Computed values

formula  symmetry  case  functional  remark  result
MoSeTe  -  nanosheet, biaxial strain ε_∥ = +1.5%  GGA-PBEsol  -  E_strain 5.629 meV/atom; mean in-plane 2D stress (positive = tensile) 1.899 N/m
indium aluminum arsenide In₂AlAs₃  P3m1  uniaxial [11-20] strain of -2.4%  GGA-PBE  -  E_strain 3.755 meV/atom; longitudinal stress in uniaxial tension (+) or compression (−) -1.878 GPa
scandium tantalum niobium oxide Sc₂TaNbO₈  I-4  -3% biaxial (001) strain at constant perpendicular cell length  r²SCAN  doubtful  E_strain 33.22 meV/atom
SrTiO₃ (strontium titanium oxide)  Amm2  +2% biaxial (010) strain at constant perpendicular cell length  GGA-PBEsol  -  E_strain 11.48 meV/atom; mean in-plane normal stress in the tension-positive convention 7.248 GPa
CaCdGeP₂  P6₃mc  uniaxial [11-20] strain of +2%  r²SCAN  -  E_strain 2.389 meV/atom; longitudinal stress in uniaxial tension (+) or compression (−) 1.629 GPa
GaAlPSb  P3m1  +2% biaxial strain parallel to (0001)  GGA-PBEsol  -  E_strain 7.397 meV/atom; mean in-plane normal stress in the tension-positive convention 2.513 GPa
InGaN2  Cm  +1.2% biaxial strain in the (010) plane  GFN1-xTB (tight binding)  -  E_strain 2.123 meV/atom; mean in-plane normal stress in the tension-positive convention 1.890 GPa
wurtzite indium(III) arsenide  -  uniaxial [1-100] strain of +2%  GGA-PBE  -  E_strain 2.328 meV/atom; longitudinal stress in uniaxial tension (+) or compression (−) 1.312 GPa
4H-Ge  P63/mmc  +2% biaxial strain in the (0001) plane  GFN1-xTB (tight binding)  -  E_strain 8.142 meV/atom; mean in-plane normal stress in the tension-positive convention 2.570 GPa
NaCl-type cadmium(II) sulfide  -  +4.5% biaxial strain parallel to (001)  WC  -  E_strain 31.42 meV/atom; mean in-plane normal stress in the tension-positive convention 5.203 GPa
CrB-type vanadium monoboride  Cmcm  +1.5% biaxial (001) strain at constant perpendicular cell length  PET-OMat-S (machine-learned potential)  -  E_strain 8.382 meV/atom; mean in-plane normal stress in the tension-positive convention 9.451 GPa
rhombohedral barium titanium oxide  -  +3% biaxial (0001) strain at constant perpendicular cell length  GGA-PBEsol  doubtful  E_strain 20.79 meV/atom
Ba2SrTi3O9  Amm2  -0.5% biaxial strain in the (001) plane  SevenNet-l3i5 (machine-learned potential)  -  E_strain 0.628 meV/atom; mean in-plane normal stress in the tension-positive convention -1.544 GPa
intermetallic Ag₅AuIn₂  C222  uniaxial [010] strain of +0.8%  PET-OMat-S (machine-learned potential)  -  E_strain 0.187 meV/atom; longitudinal stress in uniaxial tension (+) or compression (−) 0.377 GPa
SnO₂ (stannic oxide)  P3₁21  +1% biaxial (10-10) strain at constant perpendicular cell length  GGA-PBEsol  -  E_strain 0.559 meV/atom; mean in-plane normal stress in the tension-positive convention 0.397 GPa
ZnSiN2  R3m  +1.6% biaxial strain in the (0001) plane  GGA-PBEsol  -  E_strain 6.244 meV/atom; mean in-plane normal stress in the tension-positive convention 6.036 GPa
MgZn2O3  P3m1  +3% biaxial strain in the (10-10) plane  PET-OMat-S+D3(BJ) (machine-learned potential)  -  E_strain 12.22 meV/atom; mean in-plane normal stress in the tension-positive convention 5.404 GPa
K₂As₂SnS₆  P-3  uniaxial [11-20] strain of +1.5%  PET-OMat-S (machine-learned potential)  -  E_strain 0.995 meV/atom; longitudinal stress in uniaxial tension (+) or compression (−) 0.795 GPa
Si₂CGe  Pmn2₁  +1.5% biaxial (001) strain at constant perpendicular cell length  PET-MAD-S 1.6 (machine-learned potential)  -  E_strain 5.597 meV/atom; mean in-plane normal stress in the tension-positive convention 3.926 GPa
Ga₂TeSe  R3m  [1-100] axis strained by +2.25%, remaining dimensions unchanged  PBE+D3(BJ)  -  E_strain 3.297 meV/atom; longitudinal stress in uniaxial tension (+) or compression (−) 1.694 GPa
Ge₂Bi₂Te₅  Cm  uniaxial [100] strain of +0.75%  PET-MAD-S 1.6 (machine-learned potential)  -  E_strain 0.256 meV/atom; longitudinal stress in uniaxial tension (+) or compression (−) 0.329 GPa
indium gallium sulfide InGaS₃  R-3  [0001] axis strained by +1.5%, remaining dimensions unchanged  MACE-MPA-0 (machine-learned potential)  -  E_strain 1.768 meV/atom; longitudinal stress in uniaxial tension (+) or compression (−) 1.815 GPa
anatase titania  I4₁/amd  under +1.5% shear between [100] and [001]  PET-OMat-S (machine-learned potential)  -  E_strain 0.392 meV/atom; τ 0.653 GPa
hafnium nickel silicide Hf₂Ni₃Si₄  Cmce  +2% biaxial strain parallel to (001)  PET-MAD-S 1.6 (machine-learned potential)  -  E_strain 10.15 meV/atom; mean in-plane normal stress in the tension-positive convention 5.931 GPa